Calculated properties

Calculations on Ba2O6TaW (space group Fm-3m) with r2SCAN+U yield a mean phonon frequency ⟨ω⟩ for Ba atoms of 108 cm^-1, a mean phonon frequency ⟨ω⟩ for Ta atoms of 187 cm^-1, a mean phonon frequency ⟨ω⟩ for W atoms of 174 cm^-1 and a mean phonon frequency ⟨ω⟩ for O atoms of 408 cm^-1. Calculations on Ba5O13P3 (space group P63/m) with DFT (r2SCAN) yield a mean phonon frequency ⟨ω⟩ for Ba atoms of 101 cm^-1, a mean phonon frequency ⟨ω⟩ for P atoms of 628 cm^-1 and a mean phonon frequency ⟨ω⟩ for O atoms of 443 cm^-1. Calculations on LiMnAs (space group P4/nmm) with DFT (r2SCAN) yield a mean phonon frequency ⟨ω⟩ for Li atoms of 302 cm^-1, a mean phonon frequency ⟨ω⟩ for Mn atoms of 168 cm^-1 and a mean phonon frequency ⟨ω⟩ for As atoms of 155 cm^-1. With DFT (r2SCAN), we obtain for skutterudite EuFe4P12 a mean phonon frequency ⟨ω⟩ for Eu atoms of 105 cm^-1, a mean phonon frequency ⟨ω⟩ for Fe atoms of 293 cm^-1 and a mean phonon frequency ⟨ω⟩ for P atoms of 322 cm^-1. With DFT (r2SCAN), we obtain for elpasolite-type AgCs2F6K a mean phonon frequency ⟨ω⟩ for Cs atoms of 55 cm^-1, a mean phonon frequency ⟨ω⟩ for K atoms of 165 cm^-1, a mean phonon frequency ⟨ω⟩ for Ag atoms of 197 cm^-1 and a mean phonon frequency ⟨ω⟩ for F atoms of 220 cm^-1. With DFT (r2SCAN), we obtain for BCaNi4 (space group P6/mmm) a mean phonon frequency ⟨ω⟩ for Ca atoms of 199 cm^-1, a mean phonon frequency ⟨ω⟩ for Ni atoms of 188 cm^-1 and a mean phonon frequency ⟨ω⟩ for B atoms of 525 cm^-1. Calculations on BaO6P2 (space group P212121) with DFT (r2SCAN) yield a mean phonon frequency ⟨ω⟩ for Ba atoms of 90 cm^-1, a mean phonon frequency ⟨ω⟩ for P atoms of 632 cm^-1 and a mean phonon frequency ⟨ω⟩ for O atoms of 517 cm^-1. Calculations on Cl3O6Pr3W (space group P63/m) with DFT (r2SCAN) yield a mean phonon frequency ⟨ω⟩ for Pr atoms of 128 cm^-1, a mean phonon frequency ⟨ω⟩ for W atoms of 202 cm^-1, a mean phonon frequency ⟨ω⟩ for O atoms of 451 cm^-1 and a mean phonon frequency ⟨ω⟩ for Cl atoms of 184 cm^-1. With DFT (r2SCAN), we obtain for α-FSY a mean phonon frequency ⟨ω⟩ for Y atoms of 160 cm^-1, a mean phonon frequency ⟨ω⟩ for S atoms of 257 cm^-1 and a mean phonon frequency ⟨ω⟩ for F atoms of 274 cm^-1. Calculations on MgHfN2 (space group R-3m) with DFT (r2SCAN) yield a mean phonon frequency ⟨ω⟩ for Mg atoms of 289 cm^-1, a mean phonon frequency ⟨ω⟩ for Hf atoms of 156 cm^-1 and a mean phonon frequency ⟨ω⟩ for N atoms of 506 cm^-1. Calculations on AuCs3Te2 (space group R-3c) with r2SCAN+rVV10 yield a mean phonon frequency ⟨ω⟩ for Cs atoms of 50 cm^-1, a mean phonon frequency ⟨ω⟩ for Au atoms of 67 cm^-1 and a mean phonon frequency ⟨ω⟩ for Te atoms of 85 cm^-1. Calculations on AgBO2 (space group I-42d) with DFT (r2SCAN) yield a mean phonon frequency ⟨ω⟩ for Ag atoms of 111 cm^-1, a mean phonon frequency ⟨ω⟩ for B atoms of 714 cm^-1 and a mean phonon frequency ⟨ω⟩ for O atoms of 510 cm^-1.